DD-PBE0 on HSE06 geometries gives Si on Hf's site next to Ta on Hf's site in HfZrO4 [Pc] (polar orthorhombic phase, Hf and Zr in alternate (001) planes, charge 0, spin 1/2, about C1 symmetry) (remark: this charge is never the stable one) a net unpaired spin on all hafnium atoms combined of 0.02 electrons, a net unpaired spin on all oxygen atoms combined of 0.23 electrons, a net unpaired spin on all silicon atoms combined of 0.00 electrons, a net unpaired spin on all tantalum atoms combined of 0.66 electrons and a net unpaired spin on all zirconium atoms combined of 0.09 electrons.
r²SCAN on HSE06 geometries predicts that the lithium–lanthanum complex (Li$_{\mathrm{i}}$–La$_{\mathrm{Hf}}$) in monoclinic HfO$_2$ (q = +2, S = 1, approximate C1 symmetry) has a net unpaired spin on all hafnium atoms combined of -0.06 electrons, a net unpaired spin on all lanthanum atoms combined of 0.04 electrons, a net unpaired spin on all lithium atoms combined of -0.01 electrons and a net unpaired spin on all oxygen atoms combined of 2.02 electrons.